Computed values

Task: estimate the r2SCAN+rVV10 result for the (100) facet of bismuth indium sulfide (BiInS3) in P2_1/m.
Answer: surface energy per unit area 0.35 J/m2

Q: What does DFT-r2SCAN give for La3Cu2Sb4 in I-42d?
A: The compression modulus is 66 GPa.

Task: estimate the DFT-r2SCAN result for the (010) facet of OsSi2P4 in Cc.
Answer: ionisation energy 4.94 eV

Task: estimate the DFT-r2SCAN result for La2Pt2O5 in P42/m.
Answer: density ρ 9.73 g/cm³, energy above the convex hull of competing phases -31 meV/atom and cohesion energy 6.09 eV/atom